Computed values

r2SCAN run on VFe3Si2(10-13) (P-3m1, trigonal) finished: surface energy = 2.34 J/m²
r2SCAN run on SrBe3O4(10-11) (P-62c, hexagonal) finished: surface energy = 1.32 J/m²
r2SCAN run on A-site-ordered perovskite SrCu3Sn4O12(100) (remark: may be polar) finished: surface energy = 1.37 J/m²
r2SCAN run on Cu2Al2TeS3(101) (C2, monoclinic) finished: surface energy = 0.53 J/m²
r2SCAN run on SnF3(210) (Fm-3m, cubic) (remark: perhaps lowered by a distortion) finished: surface energy = 0.14 J/m²
r2SCAN run on Nd2Mn3Cu9As7(20-21) (P-6, hexagonal) finished: surface energy = 0.89 J/m²
r2SCAN run on Th2C(211) (Fd-3m, cubic) finished: surface energy = 1.14 J/m²
r2SCAN run on CaLa2Te4(213) (I-42d, tetragonal) finished: surface energy = 0.50 J/m²
r2SCAN run on MnAl3(20-21) (P-6m2, hexagonal) finished: surface energy = 1.34 J/m²
r2SCAN run on Sr4Nb5O15(100) (C2/m, monoclinic) finished: surface energy = 1.43 J/m²
r2SCAN run on LiMgAlH6(03-32) (P321, trigonal) finished: surface energy = 0.60 J/m²
r2SCAN run on AuGa(011) (Pnma, orthorhombic) finished: surface energy = 0.76 J/m²
r2SCAN run on Mn2Pd3(010) (Cmmm, orthorhombic) finished: surface energy = 1.71 J/m²
r2SCAN run on NdVGe3(11-20) (P6_3/mmc, hexagonal) finished: surface energy = 1.23 J/m²
r2SCAN run on Ga3BN4(31-3) (Cm, monoclinic) finished: surface energy = 1.39 J/m²
r2SCAN+rVV10 run on Sr4Sb2O(103) (I4/mmm, tetragonal) (remark: may be polar) finished: surface energy = 0.68 J/m²